CdIr4Si2Sr4Tl [I4mm, no. 107]
functional: HSE06
formation energy: -0.51 eV atom⁻¹